{"formula": "Si(100)-(2×1), with one F on each dimer atom", "case": "etch step (*Si)2(*SiF)CF + HF(g) → (*Si)(*SiF)CHF + *SiF (HF breaking the C-Si back bond; C in place of the reacting Si atom), 1.18 nm² cell", "xc": "rev-vdW-DF2//r²SCAN+rVV10", "remark": "not checked against measurements", "adsorption energy before reaction (negative if bound) [eV]": -0.36, "reaction energy (from the separated reactants to the product) [eV]": -0.77}
{"formula": "Cl-terminated Si(001)-(2×1)", "case": "reaction SiH4(g) + Cl* → SiH3* + HCl(g) (exchange with a surface group; the two bonds swap partners) at a surface Ge atom next to Si, slab model with a 2.36 nm² lateral cell", "xc": "HSE06-D3(BJ)//r²SCAN+rVV10", "remark": "not checked against measurements", "adsorption energy before reaction (negative if bound) [eV]": -0.18}
{"formula": "unpassivated, adsorbate-free Ge(001) surface, 2×1", "case": "reaction AsH3(g) → AsH2* + H* (dissociative adsorption; AsH2 goes to the Ga atom and H to the Ge atom) at the two atoms of one dimer (bare Ge and bare Ga), slab model with a 2.56 nm² lateral cell", "xc": "rev-vdW-DF2//r²SCAN+rVV10", "remark": "not checked against measurements; the adsorbed state is at another site", "adsorption energy before reaction (negative if bound) [eV]": -0.57}
{"formula": "non-crystalline SiO₂ with 4.1 F atoms per square nanometre", "case": "ligand transfer F* + BCl3 → Cl* + BFCl2, which hands Cl to a top Si atom (originally bonded to 3 O and 1 F), periodic surface cell, 1.45 nm² in area", "xc": "RPBE//r²SCAN+rVV10", "remark": "not checked against measurements; one patch of a glass that a learned potential made", "adsorption energy before reaction (negative if bound) [eV]": 0.35, "reaction energy (from the separated reactants to the separated products) [eV]": -0.02, "reaction energy (from the separated reactants to the adsorbed products, before desorption) [eV]": 0.11, "desorption energy of the gaseous product [eV]": -0.13}
{"formula": "β-Si₃N₄(0001) surface with 6.0 NH₂ groups and 6.0 NH groups per nm²", "case": "etch step (*N)2(*NH)SiBr + H2O(g) → (*N)2SiBr(OH)···*NH2 (H2O adding across the Si-N back bond (to *NH)), simulation box with 1.50 nm² in-plane area", "xc": "r²SCAN+rVV10", "remark": "not checked against measurements", "adsorption energy before reaction (negative if bound) [eV]": -0.55}
{"formula": "hydroxylated α-Al2O3(0001), with 15.3 bridging OH per nm²", "case": "reaction O-H* + SiMe3(OEt) → O-SiMe3* + EtOH (first ligand exchange), 1.37 nm² cell", "xc": "RPBE//r²SCAN+rVV10", "remark": "not checked against measurements", "adsorption energy before reaction (negative if bound) [eV]": 0.30, "reaction energy (from the separated reactants to the separated products) [eV]": 2.19, "reaction energy (from the separated reactants to the separated products, at the best site found) [eV]": 0.81, "reaction energy (from the separated reactants to the adsorbed products, before desorption) [eV]": 2.28, "desorption energy of the gaseous product [eV]": -0.10}
{"formula": "clean β2(2×4)-reconstructed GaAs(001)", "case": "reaction PH3(g) → PH2* + H* (dissociative adsorption) at the two atoms of one dimer (bare As and bare As), top dimer, 2.55 nm² surface cell", "xc": "RPBE//r²SCAN+rVV10", "remark": "not checked against measurements", "adsorption energy before reaction (negative if bound) [eV]": -0.15, "reaction energy (from the separated reactants to the product) [eV]": 0.79}
{"formula": "clean mixed-dimer GaP(001)-(2×4) surface", "case": "reaction Ga(CH3)3(g) → Ga(CH3)2* + CH3* (dissociative adsorption; Ga(CH3)2 goes to the P atom and CH3 to the Ga atom) at the two atoms of one dimer (bare Ga and bare P), slab model with a 2.36 nm² lateral cell", "xc": "ωB97M-V//r²SCAN+rVV10", "remark": "not checked against measurements", "adsorption energy before reaction (negative if bound) [eV]": -0.81, "reaction energy (from the separated reactants to the product) [eV]": -1.37}
{"formula": "adsorbate-free anatase TiO₂(101)", "case": "etch step Cl2(g) → Cl (on 1 O) + Cl (on 1 Ti) (Cl2 breaking its Cl-Cl bond), periodic surface cell, 1.16 nm² in area", "xc": "r²SCAN+rVV10", "remark": "not checked against measurements", "adsorption energy before reaction (negative if bound) [eV]": -0.45, "reaction energy (from the separated reactants to the product) [eV]": -0.13}
{"formula": "amorphous HfF4", "case": "ligand transfer F* + Al(CH3)3 → CH3* + AlF(CH3)2, which hands CH3 to a top Hf atom (originally bonded to 6 F), 1.39 nm² cell", "xc": "ωB97M-V//r²SCAN+rVV10", "remark": "not checked against measurements; one site of one small amorphous model", "adsorption energy before reaction (negative if bound) [eV]": -1.44, "reaction energy (from the separated reactants to the separated products) [eV]": 0.19, "reaction energy (from the separated reactants to the adsorbed products, before desorption) [eV]": -1.62, "desorption energy of the gaseous product [eV]": 1.81}
{"formula": "pristine monoclinic HfO₂(-111)", "case": "etch step *Hf + *OH + HBr(g) → *Hf-Br + H2O(g) (HBr turning OH into H2O; once the site has reacted with 1 HBr), periodic surface cell, 1.31 nm² in area", "xc": "RPBE//r²SCAN+rVV10", "remark": "not checked against measurements", "adsorption energy before reaction (negative if bound) [eV]": 0.10, "reaction energy (from the separated reactants to the adsorbed products, before desorption) [eV]": -0.16}
{"formula": "hydrogen-passivated germanium (111) surface", "case": "reaction GeH2(g) + H* → GeH3* (insertion in a surface bond) at a surface Ge atom, slab model with a 1.25 nm² lateral cell", "xc": "HSE06-D3(BJ)//r²SCAN+rVV10", "remark": "not checked against measurements", "adsorption energy before reaction (negative if bound) [eV]": -0.91, "reaction energy (from the separated reactants to the product) [eV]": -2.45}
{"formula": "stepped 4H-SiC(0001) surface with bilayer steps, H-terminated except at the reaction site", "case": "reaction C2H2(g) → C2H2* (addition to dangling bonds; one C atom bonds to each site) at two neighbouring atoms of a step's edge (bare C and bare C), slab model with a 2.62 nm² lateral cell", "xc": "ωB97M-V//r²SCAN+rVV10", "remark": "not checked against measurements", "adsorption energy before reaction (negative if bound) [eV]": -0.25, "reaction energy (from the separated reactants to the product) [eV]": -4.33}